DFT results

GGA-PBE run on NiAsS3, free-standing 2D crystal finished: mean nearest-neighbor separation = 2.321 angstrom, z_max − z_min of the atomic positions = 2.541 angstrom, unit-cell parameter a = 6.201 angstrom, mean As-site bond distance (CN = 4) = 2.483 angstrom
GGA-PBEsol run on potassium hexafluorotitanate(IV) [P-3m1, no. 164], [11-20], [1-100] shear strain component = +4.5% finished: mean nearest-neighbor separation = 2.073 angstrom, shortest Ti nearest-neighbour distance = 1.868 angstrom, d_max from Ti to its first coordination shell = 1.877 angstrom
GGA-PBEsol run on chalcopyrite-type zinc tin antimonide, (001) plane strained biaxially by +2.4%, remaining dimensions unchanged finished: mean nearest-neighbor separation = 2.721 angstrom, shortest Sb nearest-neighbour distance = 2.673 angstrom, d_max from Sb to its first coordination shell = 2.866 angstrom
GGA-PBE run on LaScAl2O6 [P-3m1, no. 164], (10-10) plane strained biaxially by +1%, remaining dimensions unchanged finished: mean nearest-neighbor separation = 1.957 angstrom, shortest La nearest-neighbour distance = 2.373 angstrom, d_max from La to its first coordination shell = 2.375 angstrom